Calculated properties

compound  symmetry  system  method  remark  energy relative to the Cm ordering with 42% unlike pairs [meV/atom]
ordered InAs0.25P0.75  Pm  -  PET-OMAD-S (machine-learned potential)  -  -0.604
ordered Sc0.25Al0.75N  Cc  -  GGA-PBE  -  -8.203
Nb3AsP2  Cm  Cm order with 50% unlike pairs  LAK  doubtful: it includes the strain energy of another functional's geometry  -1.574
ordered Al0.25Ga0.75As  Pm  -  PBE+D3(BJ)  doubtful: it includes the strain energy of another functional's geometry  0.104
BeZn3Te4  Cm  Cm order with 46% unlike pairs  GGA-PBE  -  -3.629
ordered Ga0.75Al0.25Sb  Cm  Cm order with 46% unlike pairs  GGA-PBEsol  -  0.207
ordered In0.75Al0.25As  Cm  Cm order with 46% unlike pairs  HSEsol  doubtful: it includes the strain energy of another functional's geometry  -3.522
ordered Sn0.125Si0.375Ge0.5  Pm  -  MACE-MPA-0 (machine-learned potential)  -  -5.251
ordered CdSe0.25Te0.75  Cc  -  bond-order (force field)  -  -1.023
ordered Ga0.25Al0.75As  Cm  Cm order with 46% unlike pairs  r2SCAN meta-GGA  doubtful: it includes the strain energy of another functional's geometry  0.226
ordered AlP0.25As0.75  Amm2  -  GGA-PBE  -  1.623
ordered In0.75Ga0.25N  Cc  -  GGA-PBEsol  doubtful: it relaxed to a cell whose proportions differ from the given one's by over 8%  -7.123
ordered ZnS0.25Se0.75  Cc  -  MACE-MPA-0+D3(BJ) (machine-learned potential)  -  0.001